| crystal | system | functional | remark | result |
|---|---|---|---|---|
| O vacancy with added H near the amorphous HfO2/amorphous InGaZnO4 interface | 2.0 Å into the amorphous InGaZnO4 from interface 2 | HISS | one site in one model; a nearby site is lower; a lower state of another sort isn't counted; a lower structure may be missing; the passivant doesn't stay bonded at the defect; includes a wider rearrangement of the stack; its depth differs with its charge; not checked against measurements | reaction energy for defect passivation using H2 molecules as source or sink of atoms, Fermi level at the middle of the amorphous InGaZnO4 band gap (exothermic negative) -1.85 eV |
| P on Si's site with added H near the interface of HfO2 on Si(001) | 0.4 Å into the Si from interface 1, the upper (001) face of Si against HfO2 | DFT-HSE06 | one site in one model; includes a wider rearrangement of the stack; not checked against measurements | passivation reaction energy referenced to molecular H2 (E_F at Si mid-gap, negative = exothermic) 0.48 eV |
| Sb on Si's site with added H near the interface of nitrided SiO2 on the polar faces of 4H-SiC | 3.1 Å into the 4H-SiC from interface 1, the Si face, (0001), of 4H-SiC against nitrided SiO2 | DFT-HSE06 | one site in one model; its depth differs with its charge; not checked against measurements | ΔE_rxn of passivation by atom exchange with molecular H2 (< 0 if exothermic, mid-gap Fermi level in 4H-SiC) 0.02 eV |
| V_O + H near the interface of a-Al2O3 on bixbyite In2O3(001) | 5.2 Å into the amorphous Al2O3 from interface 1 | HISS | one site in one model; the defect moves or rebonds away from this site; a lower structure may be missing; the passivant doesn't stay bonded at the defect; includes a wider rearrangement of the stack; not checked against measurements | energy change on passivation, with atoms drawn from or returned to molecular H2 and the Fermi energy at the bandgap center of bixbyite-phase In2O3 (negative if energy is released) -2.28 eV |